hexagonal InSc3 in P6_3/mmc / r2SCAN / compression modulus: 68 GPa
Fe2Hf3Si3 in Cmcm / r2SCAN / compression modulus: 159 GPa
Al2SSe2 in Cc / r2SCAN / compression modulus: 33 GPa
Na3BrCl2 in P-3m1 / r2SCAN / compression modulus: 26 GPa
Ni3O4 in Cmmm / r2SCAN+U / compression modulus: 165 GPa
akdalaite (Al5HO8) / r2SCAN / compression modulus: 216 GPa
V2GaSn2 in Cmce / r2SCAN / compression modulus: 101 GPa
crichtonite-type BaMn3O38Ti18 / r2SCAN+U / compression modulus: 178 GPa
BaP3 in C2/m / r2SCAN / compression modulus: 46 GPa
AlO5Ti2 in Cmc2_1 / r2SCAN+U / compression modulus: 194 GPa
TaGa3 in I4/mmm / r2SCAN / compression modulus: 144 GPa
O16P4V3 in P2_1/c / r2SCAN+U / compression modulus: 53 GPa